Calculated properties

Within r2SCAN-D4/SMD//B3LYP-D4, the Si-Ge bond-breaking step in wet etching of SiGe (modeled by the Si(OH)3-Ge(SiH3)3 cluster) by liquid water (neat H₂O, associative path, 3 added explicit H₂O) (remark: this method missed its lab check; in ωB97M-V/SMD it lies below a neighboring minimum, so is no barrier from that side) is found to have a Gibbs energy of the first transition state relative to the separated reactants (Si-O forms, 25 °C) of 53.6 kJ/mol and a Gibbs energy of the third transition state relative to the separated reactants (H transfer, 25 °C) of 12.6 kJ/mol.
Within DFT-r2SCAN, a Ga dangling bond (backed by three N) near the interface of SiO2 on the polar faces of Al0.25Ga0.75N (0.6 Å into the Al0.25Ga0.75N from interface 1, the metal face, (0001), of Al0.25Ga0.75N against SiO2, total charge 0, reaction: among the atoms of Ga• + HF, a step that breaks F-H and forms Al-F and O-H) (remark: one path at one site in one model; a more direct path may be much lower; an end point may not be fully relaxed; a doubtful saddle; no saddle lies above both ends; more than one step, with one saddle converged; not checked against measurements) is found to have an energy of the transition state relative to the neutral dangling bond alone and HF in the gas of -0.63 eV.
one scandium atom incorporated on the aluminum sublattice of CoAl at 4.1 Å below the Al/Co-terminated (110) face was studied in RPBE on rescaled rev-vdW-DF2 geometries (remark: the same calculation in rev-vdW-DF2 missed its lab check on pure metals), where its substitution energy (Sc taken from solid Sc, Al returned to solid Al) equals 0.75 eV.
Within optB88-vdW//rev-vdW-DF2, HCOO(ad) on a Ru(0001) slab preloaded with 2.5 acac ligands per nm² (1.59 nm² cell, acac: acetylacetonate) (remark: the same calculation in rev-vdW-DF2 missed its lab check on clean surfaces; the clean surface's cell may differ in width) is found to have a change in adsorption energy from the clean surface (positive if weaker) of -0.17 eV.
the reaction Ni(Me-amd)2(g) + 5 AlH3(N(CH3)3)(g) → NiAl3(s) + 2 AlH2(Me-amd)(g) + 5 N(CH3)3(g) + 11/2 H2(g) (Me-amd: N,N'-dimethylacetamidinate) was studied in rev-vdW-DF2 (remark: this method missed its lab check, putting depositions too far uphill), where its reaction free energy with each gas at 1 bar (200 °C) equals -7.96 eV, its reaction free energy with each gas at 1 bar (300 °C) equals -8.76 eV and its reaction free energy with each gas at 1 bar (400 °C) equals -9.57 eV.
the F-43m GaSb host with thallium incorporated at 3.12% of the gallium lattice positions (5.5×10²⁰ cm⁻³) (periodic doping with neutral atoms, cell held at the pristine r2SCAN+rVV10 size and shape) was studied in DFT-r2SCAN (remark: not checked against measurements), where its calculated change in the band gap from the dopants' lattice strain alone equals -0.060 eV.
Within PBEsol on r2SCAN+rVV10 geometries, a self-supporting (101)-cut sheet of tetragonal anatase (I41/amd) TiO2 made up of 6 layers of cations (2×1 cell, bare, 1 Zr_Ti per 39 Å² cell, dopants in the middle layers) (remark: not checked against measurements) is found to have a solution energy (taking up monoclinic ZrO2 and giving off rutile TiO2) of 0.586 eV per Zr and a magnitude of the change on doping in the vacuum-level step of 0.07 eV.
A vacancy–La defect pair (v_O–La_Sr) in tetragonal SrTiO3 (q = +3, O site (2 Ti at 1.96 Å, 4 Sr at 2.67–2.85 Å)) was studied in DFT-r2SCAN, where its Bader charge of O (mean over 5 atoms 3.6 Å from the defect's centre) equals -1.30 e, its Bader charge of O (one atom 4.0 Å from the defect's centre) equals -1.30 e, its Bader charge of O (mean over 2 atoms 4.1 Å from the defect's centre) equals -1.25 e, its Bader charge of O (one atom 4.8 Å from the defect's centre) equals -1.28 e, its Bader charge of Sr (one atom 5.0 Å from the defect's centre) equals 1.64 e and its Bader charge of O (one atom 6.3 Å from the defect's centre) equals -1.28 e.
Fe at the C position in Ti2AlC in P63/mmc, no. 194 was studied in RPBE on r2SCAN geometries (remark: not checked against measurements), where its solution energy (against bulk Fe and diamond) equals 4.88 eV.
gaseous Ir(iPr-amd)(CO) (name: carbonyl(N,N'-diisopropylacetamidinato)iridium) was studied in G0W0@ωB97X-D3(BJ)//ωB97X-D3(BJ) (remark: not checked against measurements), where its binding energy of occupied level 13 (counted from the highest, with levels of like energy grouped) equals 14.5 eV, its binding energy of occupied level 14 (counted from the highest, with levels of like energy grouped) equals 14.6 eV, its binding energy of occupied level 15 (counted from the highest, with levels of like energy grouped) equals 14.8 eV, its binding energy of occupied level 16 (counted from the highest, with levels of like energy grouped) equals 15.3 eV, its binding energy of occupied level 17 (counted from the highest, with levels of like energy grouped) equals 15.4 eV and its binding energy of occupied level 18 (counted from the highest, with levels of like energy grouped) equals 15.5 eV.
Within optB88-vdW//rev-vdW-DF2, CH2C(O)CHC(O)O adsorbed on the Pt (111) facet (remark: the same calculation in rev-vdW-DF2 missed its lab check) is found to have a formation energy (against CH4(g), H2O(g) and H2(g)) of 5.51 eV.
An O atom (bonded to 3 Ta of the surface; one of 3 alike) of reacted O3 (split into 3 × O (on Ta)) on clean Ta(110) (adsorbed at an areal density of 0.81/nm²) was studied in PBEsol ΔSCF on r2SCAN+rVV10 geometries (remark: not checked against measurements; other products may be lower), where its core-level O 1s binding-energy shift (relative to O bonded to O in gaseous O3, after adding the adsorbate-free surface's work function) equals -6.14 eV.
Interstitial C (charge 0; 0.9 Å into the 4H-SiC from the interface; nearest its centre are C at 0.0 Å, C at 1.4 Å and C at 1.5 Å) in a stack of SiO2/4H-SiC(1-100) interface was studied in PBEsol on HSE06 geometries (remark: atoms' shifts narrowly missed their lab check; one small model of the interface; includes a wider rearrangement of the stack; atoms move off their sites), where its initial-state Si 2p binding-energy shift caused by the defect (mean over 2 atoms 3.1 Å from the defect's centre, the higher in value of 2 sorts there) equals 0.26 eV, its initial-state C 1s binding-energy shift caused by the defect (one atom 3.2 Å from the defect's centre, the lower in value of 2 sorts there) equals -0.20 eV and its initial-state C 1s binding-energy shift caused by the defect (one atom 3.2 Å from the defect's centre, the higher in value of 2 sorts there) equals 0.05 eV.
the gas-phase dissociative electron attachment e⁻ + GeCl2(NMe3) → GeCl(NMe3) + Cl⁻ was studied in CCSD(T)//ωB97X-D3(BJ) (remark: not checked against measurements), where its thermochemical threshold energy at 0 K equals 0.63 eV.
Within r2SCAN+rVV10, the reaction CH3* + H* → CH4(g) (recombinative desorption) at two top atoms that face each other across a trough (In-CH3 and As-H) on otherwise unpassivated InAs(110) surface (cell cross-section 1.57 nm² parallel to the surface) (remark: this method missed its lab check on barriers) is found to have an activation barrier of 0.90 eV and a reverse barrier (from the adsorbed products) of 1.90 eV.
V_O defect in amorphous Ga2O3 (site average) was studied in DFT-HSE06 (remark: a learned potential made the glass; not checked against measurements; the RPA puts such levels lower in energy), where its transition level below conduction band (+2/0) equals 0.50 eV and its transition level below conduction band (+2/0, after any downhill hop at each charge) equals 0.33 eV.
Sb at the La position in hexagonal La2O3 in P-3m1, no. 164 (spin state with total moment 0 μB for defect charge +2 and 1 μB for defect charge +1, metastable form of the defect at charge +2) was studied in HSE06 + one-dimensional multiphonon theory (remark: one charge is never the lowest (negative U); from an extrapolated curve; other routes probably dominate; such values missed their lab check badly, and real capture can be far faster), where its direct multiphonon capture cross-section at 300 K (electron capture at charge +2) equals 9e-20 cm², its direct multiphonon capture cross-section at 150 K (electron capture at charge +2) equals 2.9e-21 cm², its direct multiphonon capture cross-section at 450 K (electron capture at charge +2) equals 1e-18 cm², its direct multiphonon capture coefficient at 300 K (electron capture at charge +2) equals 1e-12 cm³/s and its activation energy of the capture cross-section near 300 K (electron capture at charge +2) equals 0.15 eV.
a near-interface Si vacancy in Si2N2O/Si(001) (9.0 Å into the Si from interface 2, Si coordination 4) was studied in HISS (remark: one site in one model; a nearby site is lower; a lower state of another sort isn't counted; a broken-symmetry spin state; the same calculation in HSE06 missed its lab check), where its transition level above valence band of Si (+1/0) equals 0.24 eV.
Zn solute at the fcc Rh Σ5 (001) twist boundary (replacing Rh, 2.77 solute atoms per nm²) was studied in LAK + Landauer transport (remark: the same calculation in r2SCAN missed its lab check on pure metals' clean boundaries; may not be converged), where its specific resistance added to the clean boundary's equals 0.098 fΩ m², its specific resistance equals 0.474 fΩ m², its mean electron reflection probability equals 53.2 % and its Landauer conductance per area equals 1.123 ×10¹⁵ S/m².
a shorted capacitor of polar (Pca21) HfO2 (001) between N-ended VN(111) electrodes (8 cation planes thick, rock-salt VN strained to fit the film, abrupt single-domain model, polarization counted from cubic fluorite) was studied in RPBE on r2SCAN+rVV10 geometries (remark: the same calculation in r2SCAN+rVV10 missed its lab check; an electrode reconstructed; includes any change in the interface's bonding), where its change in the electron barrier on polarization switching (pointing away from the electrode minus toward it) equals -1.95 eV.
A P–O defect pair (P_Se–O_Se) in 2H-WSe2 (2H polytype, at the measured lattice, charge 0, C1 symmetry, local vibrational mode: the 2nd highest of 7) was studied in DFT-r2SCAN, where its isotope shift of the harmonic wavenumber (¹⁸O in place of ¹⁶O at the defect's O) equals -27.0 cm-1.
Within optB88-vdW//rev-vdW-DF2, the reaction CH3CHCH2* → CH3CHCH* + H* on Si/Ti-terminated C54-TiSi2(131) (axes a < b < c) (remark: not checked against measurements) is found to have a reaction energy (each species adsorbed separately) of -0.04 eV.
Within rev-vdW-DF2, an ordered monolayer of the phosphonic acid C10H6F17O3P (R-PO(OH)2 → RPO3* + H2, R = 1H,1H,2H,2H-perfluorodecyl) on bare Co(0001) (2.72 molecules per nm², 1 per cell) (remark: this kind of calculation missed its lab check; such changes were mostly too negative) is found to have a change in work function on coating of 0.67 eV.
Within r2SCAN+rVV10, the reaction Si-H* + B(OEt)3 → Si-B(OEt)2* + EtOH (ligand exchange on a hydrogen-ended surface) on Si(100)-(2×1):H (one H per dimer atom) (calculated in a cell of 1.18 square nanometers) (remark: not checked against measurements) is found to have an activation barrier (from the adsorbed state) of 1.93 eV, a transition-state energy (relative to the separated reactants) of 1.41 eV, a reverse barrier (from the adsorbed products) of 0.67 eV and an overall barrier (largest rise from any state to a later one, desorption included) of 1.93 eV.